According to DD-PBE0 on HSE06 geometries, C on the N site complexed with a N vacancy defect (CN–VN) in c-boron nitride (charge +1, spin 1/2, about Cs symmetry, nucleus: N with 4 B at 1.56 to 1.57 Å, 6.64 Å from the atom with the most spin) has an isotropic hyperfine parameter A_iso of ¹⁴N of 1.93 MHz, a dipolar hyperfine coupling T of ¹⁴N (A∥ = A_iso + 2T) of 0.32 MHz, a ¹⁴N NQCC of -0.07 MHz and a net spin within the atom's Voronoi cell of 0.005 electrons. At the PBEsol on HSE06 geometries level, Ge on Si's site next to Si on N's site in β-Si3N4 (space group P63/m) (charge +2, spin 1/2, on the N site with 3 Si at a mean 1.74 Å, about Cs symmetry, nucleus: N with 3 Si at 1.73 Å, 5.39 Å from the atom with the most spin, mean of 2 alike) shows an isotropic hyperfine parameter A_iso of ¹⁴N of 1.17 MHz, a dipolar hyperfine coupling T of ¹⁴N (A∥ = A_iso + 2T) of 0.31 MHz, a ¹⁴N NQCC of -2.15 MHz and a net spin within the atom's Voronoi cell of 0.005 electrons. According to DD-PBE0 on HSE06 geometries, Mo in an interstitial position (Mo_{i}) in wurtzite gallium nitride (space group P63mc, no. 186) (charge +1, spin 1/2, about C3v symmetry, nucleus: N with 4 Ga at 1.93 to 2.07 Å and 1 Mo at 2.36 Å, 2.36 Å from the atom with the most spin, mean of 3 alike) has an isotropic hyperfine parameter A_iso of ¹⁴N of -2.92 MHz, a dipolar hyperfine coupling T of ¹⁴N (A∥ = A_iso + 2T) of 0.55 MHz, a ¹⁴N NQCC of 0.55 MHz and a net spin within the atom's Voronoi cell of 0.009 electrons. According to PBEsol on HSE06 geometries, Ca on Al's site next to Li on Al's site in wurtzite AlN (space group P63mc) (charge 0, spin 1/2, about C1 symmetry, nucleus: N with 1 N at 1.39 Å, 2 Al at 1.99 to 2.01 Å, 1 Li at 2.04 Å and 1 Ca at 2.48 Å, with the most spin) has an isotropic hyperfine parameter A_iso of ¹⁴N of 9.93 MHz, a dipolar hyperfine coupling T of ¹⁴N (A∥ = A_iso + 2T) of 19.2 MHz and a net spin within the atom's Voronoi cell of 0.372 electrons.